Simulation summary

tetragonal F5 Ge1 K2 Na1 O1 [I4mm, tetragonal], (110) in-plane biaxial strain of +2.25% / r2SCAN / volume: 14 Å³/atom